Simulation summary

alpha-Al2O3, magnesium dopant on an aluminum site, charge 0, spin 1/2, about C1 symmetry, nucleus: Al with 6 O at 1.83 to 1.98 Å, 1.87 Å from the atom with the most spin by DD-PBE0 on HSE06 geometries → ²⁷Al nuclear quadrupole coupling constant (NQCC) -2.49 MHz, site spin magnetisation (Voronoi-cell integration) -0.009 electrons